Calculated properties

| compound | case | method | remark | thermodynamic charge-state transition energy (+2/+1) measured from the valence band top of 4H-SiC [eV] | thermodynamic charge-state transition energy (+1/0) measured from the valence band top of 4H-SiC [eV] |
|---|---|---|---|---|---|
| interstitial C near SiO2 on the (0001) and (000-1) faces of 4H-SiC | interface 2, 4H-SiC (000-1) (C face)/amorphous SiO2, d = 2.2 Å into the SiO2, in the +2 charge state bonded to 2 O + 1 Si, in the -2 charge state to 1 O + 2 Si | HISS | one site in one model; a metastable level in HSE06; includes a wider rearrangement of the stack; the same calculation in HSE06 missed its lab check | 1.11 | 0.90 |